We ran DFT-HSE06 on a substitutional Ga impurity at the Sn site (Ga(Sn)) in tetragonal rutile tin(IV) oxide (charge 0, spin 1/2, about C2v symmetry, nucleus: Ga with 6 O at 1.90 to 2.20 Å, part of the defect, 2.2 Å from the atom with the most spin) (remark: the isotropic part lacks core polarization) and found that its isotropic hyperfine parameter a(⁶⁹Ga) is -26.3 MHz and its anisotropic part (A∥ − a_iso)/2 of the ⁶⁹Ga hyperfine interaction is 0.15 MHz.